Simulation summary

When an O atom (bonded to 3 In and 1 Zn at 1.95 to 2.30 Å) in non-crystalline In–Ga–Zn oxide with [In]:[Ga]:[Zn] = 5:1:6 (melt-quench model no. 1, without defects) is calculated with LAK on r²SCAN geometries (remark: such values missed their lab check; a learned potential made the glass), the ¹⁷O QCC (C_Q) is 2.76 MHz. We ran ωB97M-V//ωB97X-D3(BJ) on the gas-phase ion-pair formation e⁻ + HfCpBr2 → HfBr2⁺ + Cp⁻ + e⁻ (remark: not checked against measurements) and found that its thermodynamic threshold (T = 0 K) is 10.39 eV. When CoCp2 adsorbed on amorphous SiO2 with 4.1 OH per nm² (adsorbed without dissociation, 0.69/nm²) is calculated with r²SCAN+rVV10 (remark: one small patch, and a learned potential made the glass; the surface is metastable, as it has a lower form), the net charge of the adsorbed species by Bader partitioning is 0.07 e, the vacuum-level change caused by the adsorbate is -0.11 eV and the adsorbate magnetic moment, Hirshfeld spin analysis, magnitude is 0.98 Bohr magnetons. We ran optB88-vdW//rev-vdW-DF2 on the reaction MeCpH* → (MeCp)* + H* on Si-terminated PtSi(011) (axes b < a < c) (MeCpH: 1-methylcyclopentadiene) (remark: not checked against measurements) and found that its surface reaction energy ΔE, each adsorbate in its own cell is 0.22 eV. We ran r²SCAN + spin-orbit coupling on LuSi [Cmcm] (remark: not checked against measurements) and found that its specific Sharvin conductance, (111) plane is 0.572 ×10¹⁵ S/m² and its average Sharvin conductance per unit area over all plane orientations is 0.469 ×10¹⁵ S/m². When the aqueous cleavage of the Ga-P bond of Ga(OH)2(H2O)-PH2 (a cluster model of GaP) by OH⁻ (6 further explicit waters, etchant at 1 mol/L, hydrolysis) is calculated with r²SCAN-D4/SMD//B3LYP-D4 (remark: this method missed its lab check; the change with temperature is unreliable; the metal has fewer neighbors than in many solids, so may react far more easily than its film; the metal may hold too few waters; ωB97M-V's barriers on metals are below measured ones), the log10 k (Eyring, per bond, k in s⁻¹, 80 °C, 1 M etchant) is 0.8. We ran DLPNO-CCSD(T)/CBS//B3LYP-D4 plus ωB97M-V/SMD solvation with no outer waters on the aqueous equilibrium [TaO(OH)3(H2O)2] + C2H6O2 ⇌ [Ta(C2H4O2)(OH)3(H2O)] + 2 H2O (ligand, in any protonation state: ethylene glycol) (remark: not checked against measurements, and ωB97M-V/SMD's mean absolute error on binding constants is 8.1 log units) and found that its log_10 K (25 °C) is 1.8. When a Zn atom (bonded to 4 O; 3.64 Å from the defect) at interstitial H (charge -1; as H on metal; nearest metals Zn at 1.6 Å, In at 2.0 Å, Zn at 2.8 Å, Zn at 3.5 Å and Zn at 3.6 Å) in non-crystalline In–Ga–Zn oxide with [In]:[Ga]:[Zn] = 2:1:2 is calculated with r²SCAN (remark: not checked against measurements; a learned potential made the glass; usually not the lowest form at this charge; without the cell's charged background, about 0.2 eV higher per unit of positive charge; with the core hole its sign may differ), the initial-state Zn 1s core-level binding energy shift relative to the Zn average in the defect-free film is -0.03 eV and the initial-state chemical shift of the Zn 1s XPS binding energy from the same atom's defect-free value is -0.14 eV.